First-principles data

- MoNiF6 (R-3): r2SCAN+U dE_g/dP -10.0 meV/GPa, computed volume deformation potential of the band gap a_V 0.27 eV, computed rate of change of the minimum vertical gap with the natural logarithm of volume 0.07 eV, normalized volume derivative of the magnetic moment, (V/M)(dM/dV) 0.03, modulus of hydrostatic compression 26.5 GPa
- GaLiCl3 (Pnma): HSE06 computed band gap 5.07 eV
- AuYb (Pnma): r2SCAN ε_2^inter(0.5 eV) 86, ε_2^inter(0.75 eV) 68, ε_2^inter(1 eV) 38, ε_2^inter(1.25 eV) 31, ε_2^inter(1.5 eV) 26, ε_2^inter(2 eV) 11
- TiRhPt4 (C2/m): r2SCAN absorption cross section per particle volume (C_abs/V) for a small sphere immersed in water, 400 to 700 nm 8.7 μm²/μm³, absorption cross section per particle volume (C_abs/V) for a small sphere immersed in water, 700 to 1350 nm 3.2 μm²/μm³
- Sb(HF2)F4 (C2/m): r2SCAN+rVV10 density of states effective mass for electrons 0.87 m_e, effective density of states at the conduction band edge at 300 K 2e+19 cm^-3, effective mass of holes 4.1 m_e, density-of-states mass m_d* for holes 5.0 m_e, effective DOS N_v (T = 300 K) 2.8e+20 cm^-3, energy separation between the two highest valence bands 0.46 eV
- PtPdScY (Amm2): r2SCAN 4d-projected local density of states at the Fermi level per eV per yttrium atom 0.68, 3d-projected local density of states at the Fermi level per eV per scandium atom 0.88, 4d-projected local density of states at the Fermi level per eV per palladium atom 0.097, 5d-projected local density of states at the Fermi level per eV per platinum atom 0.12
- Ni2Se (Cmcm): r2SCAN+rVV10 bulk modulus 51 GPa
- indium bismuthide (Fm-3m): r2SCAN+rVV10 average net Bader charge per In atom 0.31 e, average net Bader charge per Bi atom -0.31 e